First-principles data

interstitial O2 in amorphous In-Zn-O (In:Zn = 1:1) | HSE06 (relaxed in HSE06) (remark: a learned potential made the glass; not checked against measurements, and a related check on crystals missed) | site-to-site spread (1σ) in the 0/-2 transition level for sites next to voids: 0.19 eV | site-to-site spread (1σ) in the 0/-1 transition level for sites next to voids: 0.29 eV
interstitial O2 in amorphous In-Ga-O (In:Ga = 3:1) | DD-PBE0 (remark: a learned potential made the glass; not checked against measurements, and a related check on crystals missed) | site-to-site spread (1σ) in the 0/-2 transition level for sites next to voids: 0.23 eV | site-to-site spread (1σ) in the 0/-1 transition level for sites next to voids: 0.40 eV | site-to-site spread (1σ) in the -1/-2 transition level for sites next to voids: 0.20 eV
intact O2 molecule in the interstitial space of amorphous In–Ga–Zn oxide (In/Ga/Zn = 2/1/2) | HISS (remark: a learned potential made the glass; not checked against measurements, and a related check on crystals missed) | site-to-site spread (1σ) in the 0/-2 transition level for sites next to voids: 0.30 eV | site-to-site spread (1σ) in the -1/-2 transition level for sites next to voids: 0.46 eV